First-principles data

clean AlAs(110), reaction Zn (adatom) + Al (top layer) → Zn (top layer) + Al (adatom) (an adatom's exchange into the top layer), 1.36 nm² cell | RPBE//r2SCAN+rVV10 (remark: not checked against measurements) | reaction energy 0.88 eV | reaction energy (to the product, at the best site found) 0.19 eV
decomposition of adsorbed Al(C₂H₅)₂ to adsorbed Al(C₂H₅) and adsorbed C₂H₅ on Al/Rh-terminated RhAl(110) | r2SCAN+rVV10//rev-vdW-DF2 (remark: this method puts whole depositions too far uphill) | reaction energy (each species adsorbed separately) -0.13 eV
the reaction NH3* → NH2* + H* on Ru(0001) precovered with 1.9 (Cp) per nm², 1.59 nm² cell | optB88-vdW//rev-vdW-DF2 (remark: not checked against measurements) | reaction energy (each species adsorbed separately) -0.34 eV
CH₃C(C)O* → CH₃CC* + O* step on ruthenium/silicon-terminated CsCl-type RuSi(110) | RPBE//rev-vdW-DF2 (remark: not checked against measurements) | reaction energy (each species adsorbed separately) 0.18 eV
a-Si₃N₄ substrate with 4.3 NH₂ and 4.3 NH per nm² after the Mo(cht)(CO)₃ precursor has reacted to give surface-bound Mo(cht)(CO)₂ and free CO, reaction Mo(cht)(CO)2* + H2 → Mo(cht)(CO)2(H2) (which leaves the surface), surface cell area 1.16 nm² | r2SCAN+rVV10 (remark: not checked against measurements; its edge-sharing tetrahedra may be unusually reactive; one patch of a glass that a learned potential made; the slab has a lower form) | reaction energy (from the separated reactants to the adsorbed products) 0.50 eV | reaction energy (from the separated reactants to the separated products) 1.15 eV | desorption energy of the gaseous product 0.65 eV
HCN* → CN* + H* on the Ni/Si-terminated NiSi(010) surface (lattice parameters b < a < c) | rev-vdW-DF2 (remark: not checked against measurements) | reaction energy (each species adsorbed separately) 0.17 eV
CH₃NH* → CH₃N* + H* on Si-terminated TiSi(210) (b < c < a) | r2SCAN+rVV10//rev-vdW-DF2 (remark: not checked against measurements) | reaction energy (each species adsorbed separately) -0.51 eV
OH-terminated amorphous Al₂O₃ (7.2 OH nm⁻²), reaction O-H* + Ru(EtCp)2 → O-Ru(EtCp)* + EtCpH (Ru(EtCp)2 = bis(ethylcyclopentadienyl)ruthenium) at a full inhibitor layer of ethanol (bound by EtOH + OH* → C2H5O* + H2O; 5.4 per nm²), surface cell area 1.11 nm² | HSE06-D3(BJ)//r2SCAN+rVV10 (remark: not checked against measurements; one patch of a glass that a learned potential made; the slab has a lower form) | reaction energy (from the separated reactants to the separated products) 2.84 eV
otherwise clean Si₀.₂₅Ge₀.₇₅(001)-(2×1), reaction H* + H* → H2(g) (recombinative desorption) at the two atoms of one dimer (Si-H and Si-H), 2.51 nm² supercell | HSE06-D3(BJ)//r2SCAN+rVV10 (remark: not checked against measurements; one random arrangement of the alloy) | reaction energy (to the separated products) 1.97 eV | reaction energy (to the adsorbed products, before desorption) 1.89 eV | desorption energy of the gaseous product 0.08 eV
Al(C₂H₅)Cl₂* → Al(C₂H₅)Cl* + Cl* on Al/Ir-terminated IrAl(110) | RPBE//rev-vdW-DF2 (remark: this method puts whole depositions too far uphill) | reaction energy (each species adsorbed separately) 0.07 eV
POF₃* → PF₃* + O* on Rh(211) | optB88-vdW//rev-vdW-DF2 (remark: not checked against measurements) | reaction energy (each species adsorbed separately) -0.55 eV
dimerized Si(100)-(2×1) with one terminal Si-F bond per dimer atom, etch step (*Si)SnF3 + F2(g) → *SiF + SnF4(g) (F2 breaking the last Sn-Si back bond; once the site has reacted with 2 F2; Sn in place of the reacting Si atom), cell area 1.18 nm² | HSE06-D3(BJ)//r2SCAN+rVV10 (remark: not checked against measurements; may include the relief of strain in an etched pit) | reaction energy (from the separated reactants to the separated products) -5.44 eV